Simulation summary

## the gas-phase ion-pair formation e⁻ + AlMe3(thf) → AlMe3⁻ + THF⁺ + e⁻, thf: tetrahydrofuran
ωB97M-V//ωB97X-D3(BJ) results
remark: not checked against measurements
thermodynamic energy threshold E_thr at 0 K: 10.39 eV

## electron-impact dissociative attachment of GeBr₃I gas forming GeBr₂I and Br⁻
r2SCAN-D4//ωB97X-D3(BJ) results
remark: not checked against measurements
thermodynamic energy threshold E_thr at 0 K: -0.39 eV

## the gas-phase dissociative electron attachment e⁻ + Te(SiMe3)2 → Te(SiMe3)⁻ + SiMe3
B2GP-PLYP-D3(BJ)//ωB97X-D3(BJ) results
remark: not checked against measurements
thermodynamic energy threshold E_thr at 0 K: 0.86 eV

## EI fragmentation Mo(CO)₄(NH₃) + e⁻ → [CO]⁺ + Mo(CO)₃(NH₃) + 2e⁻ (gas phase)
B2GP-PLYP-D3(BJ)//ωB97X-D3(BJ) results
remark: not checked against measurements
thermodynamic energy threshold E_thr at 0 K: 15.65 eV

## the gas-phase dissociative ionization e⁻ + Ti(NMe2)2(OH) → Ti(NMe2)2 + OH⁺ + 2 e⁻
r2SCAN-D4//ωB97X-D3(BJ) results
remark: not checked against measurements
thermodynamic energy threshold E_thr at 0 K: 18.17 eV

## F⁺ fragment ion production via e⁻ + BrF₄ → BrF₃ + F⁺ + 2e⁻ in the gas phase
CCSD(T)//ωB97X-D3(BJ) results
remark: not checked against measurements
thermodynamic energy threshold E_thr at 0 K: 18.31 eV

## electron-impact dissociative attachment of Ti(O)H₂ gas forming TiH₂ and O⁻
CCSD(T)//ωB97X-D3(BJ) results
remark: not checked against measurements; some of this molecule's thresholds have a large triples correction
thermodynamic energy threshold E_thr at 0 K: 5.91 eV

## F⁺ fragment ion production via e⁻ + SF₂Cl → SFCl + F⁺ + 2e⁻ in the gas phase
ωB97M-V//ωB97X-D3(BJ) results
remark: not checked against measurements
thermodynamic energy threshold E_thr at 0 K: 19.53 eV

## the gas-phase dissociative electron attachment e⁻ + MoO2Br → MoO2 + Br⁻
CCSD(T)//ωB97X-D3(BJ) results
remark: not checked against measurements; some of this molecule's thresholds have a large triples correction
thermodynamic energy threshold E_thr at 0 K: 0.72 eV

## gas-phase ion-pair process e⁻ + SiH(NH₂)₃ → SiH(NH₂)₂⁺ + NH₂⁻ + e⁻
r2SCAN-D4//ωB97X-D3(BJ) results
remark: not checked against measurements
thermodynamic energy threshold E_thr at 0 K: 9.86 eV

## gas-phase dissociative electron attachment e⁻ + nBu → 1-C4H8 + H⁻, parent molecule: butyl radical
ωB97M-V//ωB97X-D3(BJ) results
remark: not checked against measurements
thermodynamic energy threshold E_thr at 0 K: 0.63 eV

## gas-phase dissociative electron attachment e⁻ + Nb(NtBu)(NEt2)3 → Nb(NtBu)(NEt2)2⁻ + NEt2
ωB97M-V//ωB97X-D3(BJ) results
remark: not checked against measurements
thermodynamic energy threshold E_thr at 0 K: 3.07 eV

## the gas-phase dissociative electron attachment e⁻ + AsCl2(SMe) → AsCl(SMe)⁻ + Cl
r2SCAN-D4//ωB97X-D3(BJ) results
remark: not checked against measurements
thermodynamic energy threshold E_thr at 0 K: 1.45 eV

## the gas-phase dissociative ionization e⁻ + Se(SiH3)Cl → SeCl + SiH3⁺ + 2 e⁻
r2SCAN-D4//ωB97X-D3(BJ) results
remark: not checked against measurements
thermodynamic energy threshold E_thr at 0 K: 11.19 eV

## the gas-phase dissociative electron attachment e⁻ + IrMeCl → IrMe + Cl⁻
B2GP-PLYP-D3(BJ)//ωB97X-D3(BJ) results
remark: not checked against measurements; a ground state's spin is unsure
thermodynamic energy threshold E_thr at 0 K: -0.22 eV

## the gas-phase dissociative ionization e⁻ + GeMe3(NCO) → GeMe2(NCO) + CH3⁺ + 2 e⁻
r2SCAN-D4//ωB97X-D3(BJ) results
remark: not checked against measurements
thermodynamic energy threshold E_thr at 0 K: 13.29 eV

## reaction MoOFCl(g) + e⁻ → MoOF⁺(g) + Cl(g) + 2e⁻
CCSD(T)//ωB97X-D3(BJ) results
remark: not checked against measurements; some of this molecule's thresholds have a large triples correction
thermodynamic energy threshold E_thr at 0 K: 12.82 eV

## gas-phase dissociative ionization e⁻ + Hf(SiMe3)(OMe)3 → Hf(OMe)3 + SiMe3⁺ + 2 e⁻
PBE0-D3(BJ)//ωB97X-D3(BJ) results
remark: not checked against measurements
thermodynamic energy threshold E_thr at 0 K: 8.95 eV

## gas-phase dissociative electron attachment e⁻ + Y(vinyl)Cl2 → Y(vinyl)Cl + Cl⁻
B2GP-PLYP-D3(BJ)//ωB97X-D3(BJ) results
remark: not checked against measurements
thermodynamic energy threshold E_thr at 0 K: 1.85 eV

## gas-phase dissociative electron attachment e⁻ + HfCl3(OSiMe3) → HfCl3⁻ + OSiMe3
PBE0-D3(BJ)//ωB97X-D3(BJ) results
remark: not checked against measurements
thermodynamic energy threshold E_thr at 0 K: 4.84 eV

## the gas-phase dissociative ionization e⁻ + RuHCl2 → RuHCl + Cl⁺ + 2 e⁻
PBE0-D3(BJ)//ωB97X-D3(BJ) results
remark: not checked against measurements; a ground state's spin is unsure
thermodynamic energy threshold E_thr at 0 K: 16.86 eV

## gas-phase ion-pair formation e⁻ + Mo(NtBu)Cl → MoCl⁻ + NtBu⁺ (rearranged) + e⁻
r2SCAN-D4//ωB97X-D3(BJ) results
remark: not checked against measurements; a ground state's spin is unsure
thermodynamic energy threshold E_thr at 0 K: 9.29 eV

## gas-phase dissociative ionization e⁻ + BH2(NHtBu) → BH(NHtBu) + H⁺ + 2 e⁻
B2GP-PLYP-D3(BJ)//ωB97X-D3(BJ) results
remark: not checked against measurements
thermodynamic energy threshold E_thr at 0 K: 17.99 eV

## gas-phase dissociative electron attachment e⁻ + Ir(MeCp)(CO)2 → Ir(CO)2⁻ + MeCp
r2SCAN-D4//ωB97X-D3(BJ) results
remark: not checked against measurements
thermodynamic energy threshold E_thr at 0 K: 1.78 eV

## EI fragmentation GaCl₂(NH₃) + e⁻ → [NH₃]⁺ + GaCl₂ + 2e⁻ (gas phase)
PBE0-D3(BJ)//ωB97X-D3(BJ) results
remark: not checked against measurements
thermodynamic energy threshold E_thr at 0 K: 10.95 eV

## the gas-phase ion-pair formation e⁻ + Ru(allyl)(CO) → Ru(allyl)⁻ + CO⁺ + e⁻
r2SCAN-D4//ωB97X-D3(BJ) results
remark: not checked against measurements; a ground state's spin is unsure; lacks the spin-orbit correction
thermodynamic energy threshold E_thr at 0 K: 15.89 eV

## gas-phase dissociative electron attachment e⁻ + CH2(SiMe3)2 → CH2SiMe3 + SiMe3⁻, parent molecule: bis(trimethylsilyl)methane
ωB97M-V//ωB97X-D3(BJ) results
remark: not checked against measurements
thermodynamic energy threshold E_thr at 0 K: 3.11 eV

## Br⁺ fragment ion production via e⁻ + LaBr₃ → LaBr₂ + Br⁺ + 2e⁻ in the gas phase
ωB97M-V//ωB97X-D3(BJ) results
remark: not checked against measurements
thermodynamic energy threshold E_thr at 0 K: 16.40 eV

## electron-impact dissociative attachment of SeO₂Br gas forming SeO₂ and Br⁻
B2GP-PLYP-D3(BJ)//ωB97X-D3(BJ) results
remark: not checked against measurements
thermodynamic energy threshold E_thr at 0 K: -3.19 eV

## gas-phase dissociative electron attachment e⁻ + SiCpCl2 → SiCl2⁻ + Cp
B2GP-PLYP-D3(BJ)//ωB97X-D3(BJ) results
remark: not checked against measurements
thermodynamic energy threshold E_thr at 0 K: 0.21 eV

## dissociative electron capture by gaseous ReO₂Cl₂ to give ReO₂Cl⁻ and atomic chlorine
r2SCAN-D4//ωB97X-D3(BJ) results
remark: not checked against measurements
thermodynamic energy threshold E_thr at 0 K: 1.11 eV

## ZrF₄⁺ + C₂H₄ + 2e⁻ channel in electron ionization of gas-phase ZrF₄(C₂H₄)
ωB97M-V//ωB97X-D3(BJ) results
remark: not checked against measurements
thermodynamic energy threshold E_thr at 0 K: 14.14 eV